First-principles data

| Formula | Symmetry | Case | Functional | Result |
|---|---|---|---|---|
| monoclinic Cu₂In₂TeS₃ | C2 | - | HSE06 | κL along the highest-κL direction (BTE, HSE06, 300 K) 6.52 W m⁻¹ K⁻¹ |
| SrCu4Zn2 | P21/c | (100) surface | r2SCAN | work function 3.18 eV |